DFT results

Formula & System & Theory & Remark & ¹⁷O quadrupolar coupling constant C_Q [MHz] \\
\hline
InGaZnO$_{4}$ (amorphous) & O atom (bonded to 1 In, 1 Ga and 2 Zn; 3.15 Å from the defect) at an O vacancy holding two H (charge 0; as two H on metals; the missing O was bonded to 1 Ga and 2 Zn; nearest metals Zn at 1.5 Å, Zn at 2.7 Å, Zn at 2.8 Å, Zn at 3.5 Å and Ga at 3.5 Å) & LAK on r²SCAN geometries & such values missed their lab check; a learned potential made the glass; the structure isn't a minimum in HSE06; includes a lasting rearrangement of the glass & 4.31 \\